crystal	functional	remark	aluminum–chlorine bond length in the adsorbate [Å]
AlCpCl2 adsorbed on Al/Ru-terminated RuAl(110)	rev-vdW-DF2	an adsorbate's ring lies on the surface, and has nearly left its metal	2.21